## amorphous In-Zn oxide (In:Zn = 1:5), O atom (neighbours Zn at 1.94 Å (which has 3 O), Zn at 2.01 Å (4 O), Zn at 2.01 Å (5 O), Zn at 2.04 Å (4 O); 3.33 Å from the defect) at interstitial H (charge -1; as H on metal; nearest metals Zn at 1.7 Å, Zn at 1.7 Å, Zn at 2.6 Å, In at 2.6 Å and In at 3.3 Å)
LAK ΔSCF on r²SCAN geometries results
remark: not checked against measurements; a learned potential made the glass; usually not the lowest form at this charge; without the cell's charged background, about 0.2 eV higher per unit of positive charge
O 1s BE shift vs. mean O BE of the defect-free film: 0.31 eV

## amorphous mixed oxide of indium, gallium and zinc in the atomic proportions 3:2:1, O atom (neighbours Ga at 1.88 Å (which has 4 O), Ga at 1.93 Å (4 O), In at 2.13 Å (6 O); 1.45 Å from the defect) at an O vacancy (charge +2; the missing O was bonded to 1 In and 2 Ga; nearest metals Ga at 1.7 Å, In at 2.3 Å, Ga at 2.9 Å, Ga at 3.0 Å and In at 3.5 Å)
LAK ΔSCF on r²SCAN geometries results
remark: not checked against measurements; a learned potential made the glass; without the cell's charged background, about 0.2 eV higher per unit of positive charge
O 1s BE shift vs. mean O BE of the defect-free film: 0.75 eV

## a-InGaO (In:Ga = 2:1), O atom (neighbours Ga at 1.92 Å (which has 6 O), In at 2.19 Å (5 O), In at 2.22 Å (6 O), In at 2.27 Å (6 O); 3.49 Å from the defect) at an O vacancy holding one H (charge +1; as H on metal; the missing O was bonded to 2 In and 2 Ga; nearest metals In at 1.9 Å, Ga at 2.0 Å, In at 2.1 Å, Ga at 2.9 Å and Ga at 3.6 Å)
r²SCAN ΔSCF results
remark: not checked against measurements; a learned potential made the glass; includes a lasting rearrangement of the glass; without the cell's charged background, about 0.2 eV higher per unit of positive charge
O 1s BE shift vs. mean O BE of the defect-free film: -0.43 eV

## bare InAs(110), O atom (in CH3O; bonded to C, and to In of the surface) of the adsorbed product of the step MeOH → OMe* + H* (MeOH dissociates at a bond to H), coverage 0.64 per nm²
r²SCAN ΔSCF on r²SCAN+rVV10 geometries results
remark: not checked against measurements; the product may have lower forms
O 1s core-level shift (CLS) with respect to O bonded to H and C in gas-phase MeOH: -4.66 eV
initial-state part of the O 1s shift (relative to O bonded to H and C in gaseous MeOH): -1.13 eV
final-state (screening) part of the O 1s shift (relative to O bonded to H and C in gaseous MeOH): -3.53 eV

## bare rutile SnO2(110), O atom (in C2H3O2; bonded to C, and to Sn of the surface; one of 2 alike) of reacted acetic acid (split into C2H3O2 (on Sn) and H (on O)), coverage 0.78 per nm²
r²SCAN ΔSCF on r²SCAN+rVV10 geometries results
remark: not checked against measurements; other products may be lower
ΔBE(O 1s) vs. O bonded to C in AcOH(g): 0.41 eV
initial-state contribution to the oxygen 1s chemical shift from oxygen bonded to carbon in AcOH vapour: 2.36 eV
final-state contribution to the O 1s core-level shift relative to O bonded to C in gas-phase AcOH: -1.95 eV

## orthorhombic-phase Hf₀.₅Zr₀.₅O₂ with TiN(111) top and bottom electrodes and 5.6 O atoms added per nm², O atom (bonded to 2 Zr at 2.14 to 2.18 Å and 2 Hf at 2.18 to 2.19 Å; 2.8 Å from the defect's centre; 4.3 Å into the orthorhombic Hf0.5Zr0.5O2 from the electrode's outer plane that the polarization points towards) at an O vacancy (1.5 Å outside the electrode's outer plane that the polarization points towards) in a stack
r²SCAN ΔSCF results
remark: atoms' shifts narrowly missed their lab check; one small model of the interface; the oxide has a head-to-head domain wall; includes a wider rearrangement of the stack; atoms move off their sites; the shift's zero is unsure by a few tenths of an eV
O 1s CLS referenced to the mean line 3 to 5.5 Å from the electrode in the orthorhombic Hf₀.₅Zr₀.₅O₂ without the defect: -0.08 eV

## hexagonal La₂O₃, oxygen-oxygen pair (Oᵢ–Oᵢ), charge -2, on the O site with 6 La at 2.73 Å, atom: O with 6 La at 2.50 to 2.62 Å and 8 O at 2.65 to 3.10 Å, part of the defect
r²SCAN ΔSCF results
remark: such values missed their lab check
O 1s core-level binding energy shift relative to the average over O sites in the perfect crystal: -1.22 eV
initial-state contribution to the O 1s core-level shift relative to the average over O sites in the perfect crystal: -1.19 eV
core-hole screening component of the O 1s XPS chemical shift with respect to the mean over oxygen sites in the defect-free crystal: -0.03 eV

## α-cristobalite SiO2(101) with 2.4 OSiMe3 and 2.4 OH per nm², O atom (in a molecule with no bond to the surface; bonded to C and Si; one of 3 alike) of intact adsorbed SiPh(OMe)3, coverage 0.61 per nm²
r²SCAN ΔSCF on r²SCAN+rVV10 geometries results
remark: not checked against measurements; one of several forms of this termination
core-level O 1s binding-energy shift (relative to O bonded to C and Si in gaseous SiPh(OMe)3): -0.36 eV
initial-state part of the O 1s shift (relative to O bonded to C and Si in gaseous SiPh(OMe)3): 0.47 eV
final-state (screening) part of the O 1s shift (relative to O bonded to C and Si in gaseous SiPh(OMe)3): -0.83 eV

## amorphous Al2O3 on amorphous SiO2, O atom (bonded to 3 Al at 1.74 to 1.84 Å; 2.1 Å from the defect's centre; 1.8 Å into the amorphous Al2O3 from the interface) at an O vacancy (charge 0; 0.5 Å into the amorphous Al2O3 from the interface) in a stack
r²SCAN ΔSCF on HSE06 geometries results
remark: atoms' shifts narrowly missed their lab check; one small model of the interface
O 1s core-level shift with respect to the mean binding energy in the interior of a-Al₂O₃ without the defect: 0.15 eV

## amorphous mixed oxide of indium, gallium and zinc in the atomic proportions 1:1:2, O atom (of those within 4 Å) whose 1s level changes most at interstitial H (charge -1)
LAK ΔSCF on r²SCAN geometries results
remark: not checked against measurements; a learned potential made the glass; without the cell's charged background, about 0.2 eV higher per unit of positive charge; some sites include a lasting rearrangement of the glass; most sites probably have a lower form
average O 1s binding energy shift of 33 sites with respect to the O average in the defect-free film: -0.29 eV
O 1s chemical shift with respect to the average O 1s binding energy in the defect-free film, lowest of 33 sites: -1.04 eV
O 1s binding energy minus its mean over O atoms in the defect-free film, highest of 33 sites: 0.45 eV
O 1s core-level shift (CLS) from the mean O 1s binding energy of the defect-free film, averaged over the 4 sites with 2 In and 1 Ga nearest neighbours: -0.51 eV
average O 1s chemical shift for oxygen bonded to 2 In, 1 Ga and 1 Zn (3 sites, relative to the mean oxygen binding energy in the defect-free film): -0.36 eV

## Al₀.₂₅Ga₀.₇₅N(0001)–Al₂O₃ interface structure, added O atom (bonded to 1 H at 0.96 Å, 1 Ga at 1.84 Å and 1 Al at 1.96 Å; 0.7 Å into the amorphous Al2O3 from the interface at the Ga face (0001) of Al0.25Ga0.75N) at a Ga dangling bond (backed by three N) with added OH (charge 0; 0.3 Å into the amorphous Al2O3 from the interface at the Ga face (0001) of Al0.25Ga0.75N) in a stack
HSE06 ΔSCF results
remark: atoms' shifts narrowly missed their lab check; one small model of the interface; the glass has partly ordered
O 1s core-level shift with respect to the mean binding energy in the interior of a-Al₂O₃ without the defect: 1.07 eV

## monoclinic HfO2(010) between Pt(111) electrodes, O atom (bonded to 3 Hf at 1.98 to 2.17 Å; 3.7 Å from the defect's centre; 4.4 Å into the monoclinic HfO2(010) from the electrode's outer plane) at C on O's site (1.3 Å outside the electrode's outer plane) in a stack
r²SCAN ΔSCF results
remark: atoms' shifts narrowly missed their lab check; one small model of the interface; atoms move off their sites; the shift's zero is unsure by a few tenths of an eV
O 1s core-level binding-energy shift ΔEB from the mean peak position 3 to 5.5 Å from the metal in monoclinic HfO₂(010) with the defect absent: -0.03 eV

## SiO₂ on the polar planes of GaN, O atom (bonded to 1 Si at 1.59 Å and 1 Ga at 1.79 Å with an angle of 121°; 3.0 Å from the defect's centre; 1.3 Å into the amorphous SiO2 from the interface at the N face (000-1) of GaN) at an N dangling bond (backed by three Ga) with O in place of the N (charge 0; 1.0 Å into the GaN from the interface at the N face (000-1) of GaN) in a stack
PBEsol ΔSCF on HSE06 geometries results
remark: atoms' shifts narrowly missed their lab check; one small model of the interface
O 1s core-level shift with respect to the mean binding energy in the interior of a-SiO₂ without the defect: -1.18 eV
initial-state term of the O 1s XPS chemical shift, measured from the mean peak position within the amorphous SiO₂ layer of the model without the defect: -0.31 eV
core-hole screening part of the oxygen 1s XPS peak shift from the mean position inside the defect-free amorphous SiO₂ layer: -0.87 eV

## amorphous mixed oxide of indium, gallium and zinc in the atomic proportions 4:1:1, O atom (neighbours Zn at 1.89 Å (which has 3 O), Ga at 1.94 Å (5 O), Zn at 2.09 Å (4 O), In at 2.17 Å (6 O); 2.84 Å from the defect) at an O vacancy holding one H (charge +1; as H on metal; the missing O was bonded to 3 In and 1 Zn; nearest metals In at 2.2 Å, In at 2.3 Å, Zn at 2.5 Å, In at 2.6 Å and Ga at 3.3 Å)
r²SCAN ΔSCF results
remark: not checked against measurements; a learned potential made the glass; without the cell's charged background, about 0.2 eV higher per unit of positive charge
O 1s BE shift vs. mean O BE of the defect-free film: 0.57 eV

## a-GaZnO (Ga:Zn = 5:1), O atom (neighbours Ga at 1.86 Å (which has 4 O), Ga at 1.86 Å (4 O), Ga at 1.97 Å (4 O); 2.4 Å from the defect) at an O vacancy (charge 0; the missing O was bonded to 3 Ga; nearest metals Ga at 1.4 Å, Ga at 1.6 Å, Ga at 2.0 Å, Ga at 2.8 Å and Zn at 3.1 Å)
HSE06 ΔSCF on r²SCAN geometries results
remark: not checked against measurements; a learned potential made the glass
O 1s BE shift vs. mean O BE of the defect-free film: 0.19 eV

## a-Al₂O₃/a-InGaZn₄O₇ stack, O atom (bonded to 2 Al at 1.80 to 1.97 Å, 1 Ga at 1.89 Å and 1 Zn at 2.19 Å; 4.6 Å from the defect's centre; 0.4 Å into the amorphous Al2O3 from the interface) at an O vacancy (charge +2; 1.4 Å into the amorphous InGaZn4O7 from the interface) in a stack
PBEsol ΔSCF on HSE06 geometries results
remark: atoms' shifts narrowly missed their lab check; one small model of the interface
O 1s core-level shift (CLS) referenced to the same atom in the defect-free cell: 0.67 eV
contribution of initial-state effects to the oxygen 1s XPS shift compared with the same atom without the defect: 0.85 eV
ΔEB^final(O 1s), screening term only, vs. the same atom without the defect: -0.18 eV

## amorphous In-Ga oxide (In:Ga = 1:1), O atom (neighbours Ga at 1.86 Å (which has 4 O), In at 2.12 Å (5 O), In at 2.14 Å (5 O); 2.19 Å from the defect) at an O vacancy (charge +2; the missing O was bonded to 1 In and 2 Ga; nearest metals Ga at 1.8 Å, Ga at 2.3 Å, In at 2.5 Å, In at 3.1 Å and In at 3.4 Å)
HSE06 ΔSCF on r²SCAN geometries results
remark: not checked against measurements; a learned potential made the glass; without the cell's charged background, about 0.2 eV higher per unit of positive charge
O 1s BE shift vs. mean O BE of the defect-free film: 0.43 eV

## hydroxylated monoclinic HfO₂(001) surface (7.6 bridging OH/nm²), O atom (in CHO2; bonded to C, and to Hf of the surface) of reacted HCOOH (split into CHO2 (on Hf) and H (on O)), adsorbed at an areal density of 0.95/nm²
PBEsol ΔSCF on r²SCAN+rVV10 geometries results
remark: not checked against measurements; other products may be lower
ΔBE(O 1s) vs. O bonded to C in HCOOH(g): -1.83 eV

## HfO₂/Si(001) interface, O atom (bonded to 1 P at 1.66 Å and 1 Si at 1.68 Å with an angle of 148°; bonded to the added P; at the interface) at a Si dangling bond (backed by two Si and one O) with P in place of the Si (charge 0; 0.4 Å into the Si from the interface) in a stack
PBEsol ΔSCF on HSE06 geometries results
remark: atoms' shifts narrowly missed their lab check; one small model of the interface
O 1s core-level shift with respect to the mean binding energy in the interior of a-HfO₂ without the defect: 1.02 eV
initial-state term of the O 1s XPS chemical shift, measured from the mean peak position within the amorphous HfO₂ layer of the model without the defect: 1.16 eV
core-hole screening part of the oxygen 1s XPS peak shift from the mean position inside the defect-free amorphous HfO₂ layer: -0.14 eV

## monoclinic HfO2(010) between TiN(001) electrodes, O atom (bonded to 3 Hf at 2.10 to 2.45 Å and 1 La at 2.29 Å; bonded to the added La; 3.2 Å into the monoclinic HfO2(010) from the electrode's outer plane) at La on Ti's site (1.0 Å outside the electrode's outer plane) in a stack
LAK ΔSCF on r²SCAN geometries results
remark: atoms' shifts narrowly missed their lab check; one small model of the interface; the stack has a lower, rebuilt form; includes a wider rearrangement of the stack
O 1s core-level shift (CLS) referenced to the same atom in the defect-free cell: 0.42 eV

## p(2×1)-O/Mo(110) (0.5 ML, threefold hollow), O atom (bonded to C and Si; one of 2 alike) of intact adsorbed Si(OEt)4, adsorbed at an areal density of 0.89/nm²
r²SCAN ΔSCF on r²SCAN+rVV10 geometries results
remark: not checked against measurements; at best metastable, as a reacted form is lower; the hole is probably overscreened in this small cell
core-level O 1s binding-energy shift (relative to O bonded to C and Si in gaseous Si(OEt)4, after adding the adsorbate-free surface's work function): 0.24 eV
final-state (screening) part of the O 1s shift (relative to O bonded to C and Si in gaseous Si(OEt)4, after adding the adsorbate-free surface's work function): -1.34 eV

## a-InZnO (In:Zn = 1:2), O atom (neighbours Zn at 1.94 Å (which has 4 O), Zn at 1.97 Å (4 O), Zn at 2.00 Å (4 O), In at 2.19 Å (4 O); 3.15 Å from the defect) at an O vacancy (charge 0; the missing O was bonded to 1 In and 3 Zn; nearest metals Zn at 1.6 Å, In at 1.6 Å, Zn at 2.2 Å, Zn at 2.8 Å and In at 3.3 Å)
LAK ΔSCF on r²SCAN geometries results
remark: not checked against measurements; a learned potential made the glass; it may ionize in a larger cell
O 1s BE shift vs. mean O BE of the defect-free film: -0.27 eV

## a-GaZnO (Ga:Zn = 1:1), O atom (of a hydroxyl; neighbours Zn at 2.00 Å (which has 5 O), Zn at 2.03 Å (4 O), Zn at 2.04 Å (3 O); H at 0.996 Å; 1.0 Å from the defect) at interstitial H (charge -1; as a hydroxyl; nearest metals Zn at 2.2 Å, Ga at 2.5 Å, Zn at 2.5 Å, Zn at 2.7 Å and Ga at 3.0 Å)
LAK ΔSCF on r²SCAN geometries results
remark: a learned potential made the glass; metals trap two of the electrons; without the cell's charged background, about 0.2 eV higher per unit of positive charge
O 1s BE shift vs. mean O BE of the defect-free film: 0.09 eV

## HfO₂/SiO₂ on (001) Si₀.₇₅Ge₀.₂₅ coherently strained to silicon, O atom (bonded to 2 Si at 1.60 to 1.62 Å with an angle of 163°; 3.5 Å from the defect's centre; 2.6 Å into the amorphous SiO2 from the Si0.75Ge0.25/SiO2 interface at the channel's lower face) at a Si dangling bond (backed by two Ge and one Si) with P in place of the Si (charge 0; 0.5 Å into the Si0.75Ge0.25 from the Si0.75Ge0.25/SiO2 interface at the channel's lower face) in a stack
PBEsol ΔSCF on HSE06 geometries results
remark: atoms' shifts narrowly missed their lab check; one small model of the interface; the alloy is an ordered stand-in
O 1s core-level shift (CLS) referenced to the same atom in the defect-free cell: -0.13 eV
contribution of initial-state effects to the oxygen 1s XPS shift compared with the same atom without the defect: -0.12 eV
ΔEB^final(O 1s), screening term only, vs. the same atom without the defect: -0.01 eV